Computed values

Within DFT (r2SCAN), NbPO5 [No. 15] is found to have a mean bond length between the Nb site and its 6 nearest neighbours of 1.974 Å.
Li5NbO5 [No. 12] was studied in DFT (PBE), where its mean bond length between the Nb site and its 6 nearest neighbours equals 2.000 Å.
Within PBE+D3(BJ), NbMoS2Se2 [Pm] is found to have a mean bond length between the Nb site and its 6 nearest neighbours of 2.526 Å.
WNbO4 [Cmmm] was studied in DFT (PBE) (remark: doubtful), where its mean bond length between the Nb site and its 6 nearest neighbours equals 2.071 Å.
GaNbS2Se2 [No. 6] was studied in PBE+D3(BJ), where its mean bond length between the Nb site and its 6 nearest neighbours equals 2.533 Å.
NbWCrN3 [No. 156] was studied in DFT (r2SCAN) (remark: not the ground state; doubtful), where its mean bond length between the Nb site and its 6 nearest neighbours equals 2.218 Å.
NbMo3S6Se2 [No. 6] was studied in r²SCAN+D3(BJ), where its mean bond length between the Nb site and its 6 nearest neighbours equals 2.479 Å.
Within DFT (PBEsol), Ta2NbC3 [No. 12] is found to have a mean bond length between the Nb site and its 6 nearest neighbours of 2.234 Å.
CrNbTe4 [No. 10] was studied in rev-vdW-DF2, where its mean bond length between the Nb site and its 6 nearest neighbours equals 2.795 Å.
NbSnS4 [No. 10] was studied in PBE+D3(BJ), where its mean bond length between the Nb site and its 6 nearest neighbours equals 2.481 Å.
NbCrP8 [No. 5] was studied in DFT (PBEsol), where its mean bond length between the Nb site and its 6 nearest neighbours equals 2.444 Å.
ordered Ta0.5Nb0.5O2 [No. 14] was studied in DFT (PBE), where its mean bond length between the Nb site and its 6 nearest neighbours equals 2.111 Å.
Within r²SCAN+D3(BJ), W2Nb2Se7Te [No. 6] is found to have a mean bond length between the Nb site and its 6 nearest neighbours of 2.602 Å.
Within DFT (PBE), HfZrNb2O8 [No. 6] is found to have a mean bond length between the Nb site and its 6 nearest neighbours of 2.075 Å.
HfNbO4 [No. 12] was studied in DFT (PBE), where its mean bond length between the Nb site and its 6 nearest neighbours equals 2.080 Å.
Within DFT (PBE), Nb3Te5Se [Cm] is found to have a mean bond length between the Nb site and its 6 nearest neighbours of 2.778 Å.